DFT results

At the r²SCAN level, W2CrMo (No. 123) shows a computed energy band gap of 0.0 eV.
At the HSE level, MgZn2Te3 (P-3m1) shows a computed energy band gap of 0.0 eV.
According to rVV10, V2Re2S3Te5 (No. 156) has a computed energy band gap of 0.0 eV.
According to LAK, TiP-type HfAs (P63/mmc) has a computed energy band gap of 0.0 eV.